compound	space group	method	bulk modulus B [GPa]
zinc iron tin oxide (ZnFeSnO<sub>4</sub>)	P4<sub>1</sub>22	r2SCAN+U	158